{"compound": "monoclinic PbSn5As6", "space_group": "Cm, monoclinic", "method": "PET-MAD-S 1.6+D3(BJ) (machine-learned potential)", "average volume per atom [Å³ per atom]": 28.3}
{"compound": "monoclinic magnesium metavanadate", "space_group": "C2/m, monoclinic", "system": "at 8 gigapascals", "method": "DD-r2SCANH", "calculated minimum direct band gap [eV]": 4.237}
{"compound": "Zr3NiO", "space_group": "Cmcm", "system": "+2% biaxial strain in the (001) plane", "method": "DFT-HSE06", "mean density of states in a window of roughly ±0.2 eV centred on EF [states/eV per atom]": 0.480, "strain energy per atom [meV per atom]": 12.46, "mean in-plane normal stress in the tension-positive convention [GPa]": 6.106}
{"compound": "MgScPdIn", "space_group": "F-43m", "method": "OFR2", "average volume per atom [Å³ per atom]": 18.7}
{"compound": "orthorhombic ordered Cs0.75Rb0.25I", "space_group": "Cmmm, orthorhombic", "method": "DFT-PBEsol", "mh* (harmonic average over directions) [m₀]": 1.109, "Hill shear modulus [GPa]": 4.61, "Young's modulus (Voigt–Reuss–Hill average) [GPa]": 12.02, "ν_VRH": 0.305, "longitudinal wave speed cL in a polycrystal [km/s]": 2.073}
{"compound": "tetragonal Ga2PBi", "space_group": "P-4m2, tetragonal", "method": "DFT-PBEsol", "calculated E_gap [eV]": 0.00}
{"compound": "Hf4CN3", "space_group": "Pmmm", "method": "r2SCAN-L", "ΔHf [eV per atom]": -1.73}
{"compound": "tetragonal ScYGe", "space_group": "P4/nmm, tetragonal", "method": "DFT-r2SCAN", "ΔHf [eV per atom]": -0.85}
{"compound": "tetragonal RhFeZr2", "space_group": "P4/mmm, tetragonal", "method": "DFT (LDA)", "remark": "doubtful: it includes the strain energy of another functional's geometry", "ΔHf [eV per atom]": -0.50}
{"compound": "rhombohedral PtLiF6", "space_group": "R-3, rhombohedral", "method": "DFT-PBEsol", "mean density of states in a window of roughly ±0.2 eV centred on EF [states/eV per atom]": 1.102}
{"compound": "monoclinic Hg4Cd2SeS5", "space_group": "Cm, monoclinic", "method": "MACE-MPA-0+D3(BJ) (machine-learned potential)", "ΔHf [eV per atom]": -0.35}
{"compound": "monoclinic HgCd3S3Se", "space_group": "Pm, monoclinic", "method": "DFT-r2SCAN", "ΔHf [eV per atom]": -0.67}
{"compound": "hexagonal Al2C", "space_group": "P63/mmc, hexagonal", "method": "DFT-PBEsol", "mean density of states in a window of roughly ±0.2 eV centred on EF [states/eV per atom]": 0.063}
{"compound": "tetragonal InMn2AgTe4", "space_group": "I-42m, tetragonal", "system": "(001) biaxial strain, ε = +1.5%", "method": "DFT-HSE06", "cell parameter a [Å]": 6.565, "c-axis lattice parameter [Å]": 12.46, "density ρ [g/cc]": 5.212, "mean nearest-neighbour distance [Å]": 2.783, "minimum first-shell coordination distance d_min of In [Å]": 2.811, "distance from In to its farthest first-shell neighbor [Å]": 2.811}
{"compound": "Ti2PtPdGa2", "space_group": "P-6m2", "system": "at 12 GPa", "method": "WC", "average volume per atom [Å³ per atom]": 14.1}
{"compound": "orthorhombic InB4Sb5", "space_group": "Imm2, orthorhombic", "method": "OFR2", "mean density of states in a window of roughly ±0.2 eV centred on EF [states/eV per atom]": 0.080}
{"compound": "SnGe2N4", "space_group": "Imma", "system": "+1% biaxial strain in the (010) plane", "method": "DFT-r2SCAN", "average volume per atom [Å³ per atom]": 11.2}
{"compound": "tetragonal PbMgSeS", "space_group": "I41md, tetragonal", "system": "in the MgCdSeS lattice", "method": "DFT-r2SCAN", "calculated E_gap [eV]": 0.80}
{"compound": "rhombohedral ordered Mg0.4Zn0.6Se", "space_group": "R3m, rhombohedral", "method": "DFT-HSE06", "calculated E_gap [eV]": 2.67}
{"compound": "cubic V4NbSc", "space_group": "F-43m, cubic", "method": "DFT-HSE06", "remark": "doubtful: the average over energy may be far from the value at the Fermi level itself, and can even change the other way", "mean density of states in a window of roughly ±0.2 eV centred on EF [states/eV per atom]": 1.581}
{"compound": "rhombohedral ZnCdMg2S4", "space_group": "R3m, rhombohedral", "method": "mBJ", "me* [m₀]": 0.30}
{"compound": "trigonal Na2K3RbSb2", "space_group": "P3m1, trigonal", "method": "DFT-r2SCAN", "ΔHf [eV per atom]": -0.58}
{"compound": "trigonal Zn3MgS2Se2", "space_group": "P3m1, trigonal", "system": "in the CdZn3S2Se2 lattice", "method": "DFT-HSE06", "calculated E_gap [eV]": 2.64}
{"compound": "Al2BPAs2", "space_group": "P3m1", "system": "+1% biaxial strain in the (0001) plane", "method": "DFT-HSE06", "calculated minimum direct band gap [eV]": 1.058}
{"compound": "MnCoAl4", "space_group": "P4/mmm", "method": "DFT-HSE06", "mean density of states in a window of roughly ±0.4 eV centred on EF [states/eV per atom]": 0.123, "spin polarization P close to the Fermi level [%]": -30.70, "maximum site-projected spin moment [μB]": 1.223}
{"compound": "tetragonal InCd2AgS4", "space_group": "I-42m, tetragonal", "system": "at 1.5 gigapascals", "method": "DFT (LDA)", "lowest q = 0 optical phonon frequency ν_opt (minus sign if imaginary) [cm-1]": 37.35}
{"compound": "cubic OsVLiSi", "space_group": "F-43m, cubic", "method": "DFT-HSE06", "remark": "doubtful: it includes the strain energy of another functional's geometry", "ΔHf [eV per atom]": -0.62}
{"compound": "hexagonal MoTiW2Te8", "space_group": "P-6m2, hexagonal", "method": "rVV10", "elastic stiffness constant C33 [GPa]": 47.18, "elastic stiffness constant C44 [GPa]": 13.99, "ν_VRH": 0.255}
{"compound": "rhombohedral AlY2C", "space_group": "R-3m, rhombohedral", "method": "optB86b-vdW", "mean density of states in a window of roughly ±0.2 eV centred on EF [states/eV per atom]": 0.735, "average Fermi velocity [10⁵ m/s]": 2.991}
{"compound": "monoclinic Nb3TaB2C2", "space_group": "Cm, monoclinic", "method": "N12", "average volume per atom [Å³ per atom]": 10.7}
{"compound": "orthorhombic HgCdMg2S2Se2", "space_group": "Pmm2, orthorhombic", "system": "(010) biaxial strain, ε∥ = +3%, ε⊥ = 0", "method": "DFT-HSE06", "calculated E_gap [eV]": 1.91}
{"compound": "hexagonal V3ScB8", "space_group": "P6/mmm, hexagonal", "method": "DFT-r2SCAN", "cell parameter a [Å]": 3.012, "c-axis lattice parameter [Å]": 12.60, "density ρ [g/cc]": 4.770, "mean nearest-neighbour distance [Å]": 1.937}